Calculated properties

reaction PhEt* → cyclo[C(CH2CH2)CHCHCHCHCH]* + H* on Ru(10-15), PhEt: ethylbenzene; r²SCAN+rVV10//rev-vdW-DF2 (remark: the same calculation in rev-vdW-DF2 missed its lab check); forward activation barrier from the adsorbed reactant: 0.40 eV; TS energy vs. gas-phase reactant: -2.76 eV
loss of one O atom from adsorbed MoO2F to the Mo(110) surface, leaving MoOF* and O*; RPBE//rev-vdW-DF2; forward activation barrier from the adsorbed reactant: 0.20 eV